Simulation summary

## C₂₀H₁₀N₄S₂ in P1̄, triclinic, at p = 2 GPa
r²SCAN+D3(BJ) results
cell volume per atom: 9.9 Å³ per atom

## rubidium perrhenate in I4₁/a, tetragonal, +2% (100) biaxial strain
r²SCAN results
low-frequency dielectric constant: 5.0

## Rb₂AuNiF₆ in Fm3̄m, cubic
LAK results
net magnetization: 0.10 μ_B/atom

## Al₂InAs₃ in Cmc2₁, orthorhombic, ε_[001] = -1.5%, uniaxial
r²SCAN results
cell volume per atom: 24.3 Å³ per atom

## Ba4Hf3O10 in I4/mmm
MACE-MPA-0 (machine-learned potential) results
Voigt–Reuss–Hill shear modulus: 74.95 GPa
Hill Young's modulus E_H: 189.7 GPa
elastic stiffness constant C11: 257.2 GPa
elastic stiffness constant C12: 73.01 GPa
elastic stiffness constant C13: 78.62 GPa
elastic stiffness constant C33: 239.5 GPa

## Nb3MoN4 in P-6m2, +1.5% biaxial strain in the (0001) plane
CHGNet 0.3.0 (machine-learned potential) results
cell volume per atom: 10.7 Å³ per atom

## W₃Hf₂Ta₃C₈ in P2/m, monoclinic
PBEsol results
avg. NN distance at the W site (6 neighbors): 2.189 Å

## Sc4P2Se3 in C2/m
PBEsol results
cell volume per atom: 21.8 Å³ per atom